Within DFT-r2SCAN, monoclinic SnSr2O2S2 (#12) (calculated at 600 K) is found to have a lattice thermal conductivity (a) of 1.8 W/(m K), a lattice thermal conductivity (b) of 2.2 W/(m K) and a lattice thermal conductivity (c) of 1.7 W/(m K). GeSi2As4 (I-42m) (at 600 K) was studied in DFT-r2SCAN, where its lattice thermal conductivity (a) equals 7.4 W/(m K), its lattice thermal conductivity (b) equals 7.4 W/(m K) and its lattice thermal conductivity (c) equals 6.6 W/(m K). trigonal Yb2O2CN2 (#164) (calculated at 600 K) was studied in DFT-r2SCAN, where its lattice thermal conductivity (a) equals 4.4 W/(m K), its lattice thermal conductivity (b) equals 4.4 W/(m K) and its lattice thermal conductivity (c) equals 2.5 W/(m K). monoclinic potassium erbium double tungstate (calculated at 300 K) was studied in DFT-r2SCAN, where its lattice thermal conductivity equals 2.6 W/(m K), its isotopically pure lattice thermal conductivity equals 2.6 W/(m K), its lattice thermal conductivity in 100 nm grains equals 2.1 W/(m K), its lattice thermal diffusivity equals 1.1 mm²/s, its isochoric heat capacity equals 2.42 MJ/(m³ K) and its heat capacity weighted anharmonic linewidth percent of frequency equals 2.0. tetragonal SnIn2Te (#122) (calculated at 600 K) was studied in r2SCAN+rVV10, where its lattice thermal conductivity (a) equals 1.7 W/(m K), its lattice thermal conductivity (b) equals 1.7 W/(m K) and its lattice thermal conductivity (c) equals 1.6 W/(m K). Within DFT-r2SCAN, petedunnite (ZnCaSi2O6) (calculated at 300 K) is found to have a lattice thermal conductivity of 5.2 W/(m K), an isotopically pure lattice thermal conductivity of 5.3 W/(m K), a lattice thermal conductivity in 100 nm grains of 4.1 W/(m K), a lattice thermal diffusivity of 2.1 mm²/s, an isochoric heat capacity of 2.55 MJ/(m³ K) and a heat capacity weighted anharmonic linewidth percent of frequency of 2.0. trigonal BiMg2BaSb (#156) (calculated at 600 K) was studied in r2SCAN+rVV10, where its lattice thermal conductivity equals 2.3 W/(m K), its isotopically pure lattice thermal conductivity equals 2.4 W/(m K), its lattice thermal conductivity in 100 nm grains equals 1.8 W/(m K), its lattice thermal diffusivity equals 1.9 mm²/s, its isochoric heat capacity equals 1.24 MJ/(m³ K) and its heat capacity weighted anharmonic linewidth percent of frequency equals 2.0. orthorhombic magnesium diselenite (#60) (calculated at 300 K) was studied in DFT-r2SCAN, where its lattice thermal conductivity equals 3.1 W/(m K), its isotopically pure lattice thermal conductivity equals 3.1 W/(m K), its lattice thermal conductivity in 100 nm grains equals 2.3 W/(m K), its lattice thermal diffusivity equals 1.3 mm²/s, its isochoric heat capacity equals 2.34 MJ/(m³ K) and its heat capacity weighted anharmonic linewidth percent of frequency equals 2.2. triclinic Ti3Sc4O12 (#1) (calculated at 300 K) was studied in DFT-r2SCAN, where its lattice thermal conductivity (a) equals 2.6 W/(m K), its lattice thermal conductivity (b) equals 2.8 W/(m K) and its lattice thermal conductivity (c) equals 2.8 W/(m K). Within r2SCAN+rVV10, Rb2PrCl5 (Pnma) (at 300 K) is found to have a lattice thermal conductivity of 0.71 W/(m K), an isotopically pure lattice thermal conductivity of 0.72 W/(m K), a lattice thermal conductivity in 100 nm grains of 0.62 W/(m K), a lattice thermal diffusivity of 0.52 mm²/s, an isochoric heat capacity of 1.36 MJ/(m³ K) and a heat capacity weighted anharmonic linewidth percent of frequency of 4.4. Within r2SCAN+rVV10, Pt2S3 (R-3m) (at 600 K) (remark: metallic, and in good metals electrons carry most of the heat; the lattice part leaves out scattering by electrons, so may be too high) is found to have a lattice thermal conductivity of 21 W/(m K), an isotopically pure lattice thermal conductivity of 21 W/(m K), a lattice thermal conductivity in 100 nm grains of 12 W/(m K), a lattice thermal diffusivity of 9.3 mm²/s, an isochoric heat capacity of 2.23 MJ/(m³ K) and a heat capacity weighted anharmonic linewidth percent of frequency of 0.87. orthorhombic Ti2MnO5 (#63) (calculated at 300 K) was studied in r2SCAN+U, where its lattice thermal conductivity (a) equals 7.4 W/(m K), its lattice thermal conductivity (b) equals 5.8 W/(m K) and its lattice thermal conductivity (c) equals 6.4 W/(m K). rhombohedral CuK5Sb2 (#166) (calculated at 300 K) was studied in r2SCAN+rVV10, where its lattice thermal conductivity equals 0.54 W/(m K), its isotopically pure lattice thermal conductivity equals 0.54 W/(m K), its lattice thermal conductivity in 100 nm grains equals 0.50 W/(m K), its lattice thermal diffusivity equals 0.46 mm²/s, its isochoric heat capacity equals 1.16 MJ/(m³ K) and its heat capacity weighted anharmonic linewidth percent of frequency equals 7.1. Within DFT-r2SCAN, cubic NiNaH3 (#221) (calculated at 600 K) is found to have a lattice thermal conductivity of 11 W/(m K), an isotopically pure lattice thermal conductivity of 11 W/(m K), a lattice thermal conductivity in 100 nm grains of 9.1 W/(m K), a lattice thermal diffusivity of 2.6 mm²/s, an isochoric heat capacity of 4.05 MJ/(m³ K) and a heat capacity weighted anharmonic linewidth percent of frequency of 5.2. Within DFT-r2SCAN, CoAuS2 (R-3m) (at 600 K) is found to have a lattice thermal conductivity (a) of 15 W/(m K), a lattice thermal conductivity (b) of 15 W/(m K) and a lattice thermal conductivity (c) of 11 W/(m K). orthorhombic AgYBaSe3 (#63) (calculated at 300 K) was studied in r2SCAN+rVV10, where its lattice thermal conductivity (a) equals 2.7 W/(m K), its lattice thermal conductivity (b) equals 1.3 W/(m K) and its lattice thermal conductivity (c) equals 1.6 W/(m K). AgCuHgGeS4 (I-4) (at 300 K) was studied in DFT-r2SCAN, where its lattice thermal conductivity equals 0.82 W/(m K), its isotopically pure lattice thermal conductivity equals 0.83 W/(m K), its lattice thermal conductivity in 100 nm grains equals 0.63 W/(m K), its lattice thermal diffusivity equals 0.46 mm²/s, its isochoric heat capacity equals 1.78 MJ/(m³ K) and its heat capacity weighted anharmonic linewidth percent of frequency equals 4.3. SrGe2P2 (R-3m) (at 600 K) was studied in r2SCAN+rVV10, where its lattice thermal conductivity (a) equals 3.3 W/(m K), its lattice thermal conductivity (b) equals 3.3 W/(m K) and its lattice thermal conductivity (c) equals 1.7 W/(m K). Li2Cu2TeO6 (C2/m) (at 300 K) was studied in DFT-r2SCAN, where its lattice thermal conductivity equals 6.5 W/(m K), its isotopically pure lattice thermal conductivity equals 6.5 W/(m K), its lattice thermal conductivity in 100 nm grains equals 4.4 W/(m K), its lattice thermal diffusivity equals 2.2 mm²/s, its isochoric heat capacity equals 2.96 MJ/(m³ K) and its heat capacity weighted anharmonic linewidth percent of frequency equals 3.6. Within DFT-r2SCAN, monoclinic CuMgS2O8 (#14) (calculated at 600 K) is found to have a lattice thermal conductivity of 2.2 W/(m K), an isotopically pure lattice thermal conductivity of 2.2 W/(m K), a lattice thermal conductivity in 100 nm grains of 1.9 W/(m K), a lattice thermal diffusivity of 0.72 mm²/s, an isochoric heat capacity of 3.06 MJ/(m³ K) and a heat capacity weighted anharmonic linewidth percent of frequency of 4.4. Sr2ZnAsP (Cmc21) (at 300 K) was studied in r2SCAN+rVV10, where its lattice thermal conductivity equals 0.97 W/(m K), its isotopically pure lattice thermal conductivity equals 0.97 W/(m K), its lattice thermal conductivity in 100 nm grains equals 0.83 W/(m K), its lattice thermal diffusivity equals 0.63 mm²/s, its isochoric heat capacity equals 1.53 MJ/(m³ K) and its heat capacity weighted anharmonic linewidth percent of frequency equals 6.2. AlTe (P63/mmc) (at 300 K) was studied in r2SCAN+rVV10, where its lattice thermal conductivity (a) equals 24 W/(m K), its lattice thermal conductivity (b) equals 24 W/(m K) and its lattice thermal conductivity (c) equals 1.8 W/(m K). trigonal MoTaHfO6 (#163) (calculated at 600 K) was studied in r2SCAN+U, where its lattice thermal conductivity equals 5.4 W/(m K), its isotopically pure lattice thermal conductivity equals 5.5 W/(m K), its lattice thermal conductivity in 100 nm grains equals 3.7 W/(m K), its lattice thermal diffusivity equals 1.7 mm²/s, its isochoric heat capacity equals 3.17 MJ/(m³ K) and its heat capacity weighted anharmonic linewidth percent of frequency equals 4.2. Within DFT-r2SCAN, Be3Al2Si6O18 (P6/mcc) (at 300 K) is found to have a lattice thermal conductivity of 16 W/(m K), an isotopically pure lattice thermal conductivity of 17 W/(m K), a lattice thermal conductivity in 100 nm grains of 7.5 W/(m K), a lattice thermal diffusivity of 7.8 mm²/s, an isochoric heat capacity of 2.10 MJ/(m³ K) and a heat capacity weighted anharmonic linewidth percent of frequency of 1.0. Experiment gives Be3Al2Si6O18 (P6/mcc) a thermal conductivity of 8.4 W/(m K) (beryl, 273 K, mineral).